Simulation summary

formula & space group & functional & result \\
\hline
BaAlOsO$_{6}$ & P312 & r²SCAN & oxygen 2p occupation number per atom 5.0; band center ε_2p − E$_{VBM}$ of occupied O states -3.61 eV \\
Cs$_{2}$RbTlF$_{4}$ & P2/m & r²SCAN & cesium 5p occupation number per atom 5.9; band center ε_5p − E$_{VBM}$ of occupied Cs states -6.45 eV; rubidium 4p occupation number per atom 6.0; band center ε_4p − E$_{VBM}$ of occupied Rb states -8.60 eV; thallium 6s occupation number per atom 1.8; band center ε_6s − E$_{VBM}$ of occupied Tl states -2.57 eV \\
BaCaSn$_{2}$O$_{6}$ & Pmn2$_{1}$ & r²SCAN & barium 5p occupation number per atom 5.9; band center ε_5p − E$_{VBM}$ of occupied Ba states -9.75 eV; tin 5s occupation number per atom 0.6; band center ε_5s − E$_{VBM}$ of occupied Sn states -6.40 eV; tin 5p occupation number per atom 0.9; band center ε_5p − E$_{VBM}$ of occupied Sn states -3.61 eV \\
Mg$_{3}$IrIn$_{3}$Ge$_{2}$ & P-62m & r²SCAN & iridium 5d occupation number per atom 8.3; Ir 5d-band center vs. E$_{F}$ (occupied states) -2.40 eV; indium 5s occupation number per atom 1.2; In 5s-band center vs. E$_{F}$ (occupied states) -5.97 eV; indium 5p occupation number per atom 2.3; In 5p-band center vs. E$_{F}$ (occupied states) -3.72 eV \\